## clean In₀.₅Ga₀.₅As(110), Cl atom (bonded to As of the surface) of reacted Cl2 (split into Cl (on In) and Cl (on As)), coverage 0.69 × 10¹⁴ cm⁻²
PBEsol ΔSCF on r²SCAN+rVV10 geometries results
remark: its lab check passed, but had no case like this; the alloy is an ordered stand-in; other products may be lower
core-level Cl 2p3/2 binding energy (from the vacuum level of the adsorbate-free surface, calibrated to one measured line): 203.47 eV

## SiHI2 adsorbed on Ru/Si-terminated CsCl-type RuSi(110) precovered with 2.1 tmm per nm², 0.97 nm² cell, tmm: trimethylenemethane
rev-vdW-DF2 results
remark: this method missed its lab check on clean surfaces
formation energy (against HI(g), SiH4(g) and H2(g)): -3.43 eV
change in adsorption energy from the clean surface (positive if weaker): 0.07 eV